* uranium dibismuthide (UBi2) [P4/nmm, #129], Mg replacing Bi (MgBi) (5-fold site), dopant: Mg, 12.5%: HSE06 hybrid DFT (remark: not the ground state) D(E) averaged from about 0.4 eV below to about 0.4 eV above E_F 0.535 states/eV per atom, spin polarization near E_F 42.03 %, total spin moment m_s of the cell 10.72 Bohr magnetons, largest on-site spin moment 2.615 Bohr magnetons
* Ti3Ir2NiGa2Si [Amm2, #38]: r2SCAN meta-GGA mean Si–neighbor distance (12 nearest neighbors) 2.733 Å
* Sr2As [I4/mmm, #139], (100) facet, thickness t = 7.1 Å: PBEsol+D3(BJ) calculated band gap 0.00 eV
* CrNi7 [Fm-3m, #225]: r2SCAN meta-GGA D(E) averaged from about 0.4 eV below to about 0.4 eV above E_F 1.202 states/eV per atom, spin polarization near E_F -27.58 %, largest on-site spin moment 2.718 Bohr magnetons
* L12 VRh3, (311) facet, thickness t = 5.7 Å: DFT (PBEsol) γ_surf 3.05 J/m^2
* Pd3In [Pm-3m, #221], Be replacing Pd (BePd), sublattice concentration 1/24: DFT-LDA D(E) averaged from about 0.4 eV below to about 0.4 eV above E_F 0.619 states/eV per atom
* RuCo2CuAl4 [I4/mmm, #139], (100) facet, thickness t = 7.9 Å: HSE06 hybrid DFT (remark: doubtful) work function φ 4.90 eV
* VW2GeSi5 [I4mm, #107], Ta replacing vanadium (Ta_V), sublattice concentration 1/4: r2SCAN meta-GGA D(E) averaged from about 0.4 eV below to about 0.4 eV above E_F 0.229 states/eV per atom
* YSc4Hf [Amm2, #38], (110) facet, thickness t = 8.3 Å: DFT (PBEsol) ⟨d_NN⟩ 3.042 Å, separation of the film's two opposite outermost atomic planes 6.931 Å, minimum distance between any two atoms 2.899 Å
* Rb2Co2NiS4 [Fmmm, #69], (110) facet, thickness t = 9.8 Å: r2SCAN meta-GGA ⟨d_NN⟩ 2.414 Å, separation of the film's two opposite outermost atomic planes 8.322 Å, minimum distance between any two atoms 2.117 Å
* Sr3BeN2O [P4/mmm, #123], (110) facet, thickness t = 7.9 Å: HISS calculated E_g (direct) 2.160 eV
* Ba2AuN [R3m, #160], (11-20) facet, thickness t = 4.0 Å: PBEsol+D3(BJ) ionisation energy 2.31 eV
* SiC2N4 [Pn-3m, #224], Co replacing C (CoC), sublattice concentration 1/16: HSE06 hybrid DFT calculated occupied-unoccupied gap 2.041 eV, total spin moment m_s of the cell 1 Bohr magnetons, largest on-site spin moment 1.566 Bohr magnetons
* Ti4C2PSe [P-6m2, #187], (11-20) facet, thickness t = 6.4 Å: r2SCAN meta-GGA work function φ 4.31 eV
* Ti6Ni2N [C2/m, #12]: HISS calculated band gap 0.00 eV
* La4RuIr [Cmmm, #65], (100) facet, thickness t = 18.8 Å: HSE06 hybrid DFT (remark: doubtful: it includes the strain energy of another functional's geometry) γ_surf 0.69 J/m^2
* AgAl5 [P3m1, #156], neutral vacant Al site (VAl) (site 2 of 10), calculated in a cell of 48 atoms: DFT-LDA D(E) averaged from about 0.4 eV below to about 0.4 eV above E_F 0.368 states/eV per atom
* Co3AgCu2 [Pm]: r2SCAN meta-GGA lattice parameter along the a axis 3.618 Å, lattice parameter b 3.641 Å, c-axis lattice parameter 5.851 Å, ρ 9.326 g/cc, ⟨d_NN⟩ 2.464 Å, mean Ag–neighbor distance (12 nearest neighbors) 2.639 Å
* Hf4TaSSe9 [P1], neutral Hf vacancy (site 2 of 4), 30-atom cell, from the pure elements: HSE06+D3(BJ) (remark: doubtful: it includes the strain energy of another functional's geometry) formation energy E_f 6.06 eV
* double perovskite Sr2CeIrO6, (010) facet, thickness t = 8.8 Å: r2SCAN meta-GGA D(E) averaged from about 0.2 eV below to about 0.2 eV above E_F 0.203 states/eV per atom, spin polarization near E_F -89.75 %, largest on-site spin moment 0.479 Bohr magnetons
* JBW-type silicon dioxide, F replacing O (FO) (site 2 of 4), sublattice concentration 1/24: r2SCAN+D4 (remark: doubtful: the cell's symmetry or starting geometry may have kept it from a lower structure) largest on-site spin moment 0.139 Bohr magnetons
* Al2GeSiO7 [Cc, #9], neutral Ge on the Si site (GeSi), 44-atom supercell, elemental reference states: r2SCAN meta-GGA (remark: doubtful: the cell isn't fully relaxed) formation energy E_f 3.70 eV
* Hf3RhCu2Al3 [P31m], Ga substituting for Al, 1 in 9: HSE06 hybrid DFT substitutional energy 0.08 eV
* G-phase MnAl12, Re replacing Mn (ReMn), sublattice concentration 1/4: PET-OMat-S (machine-learned potential) substitutional energy -0.41 eV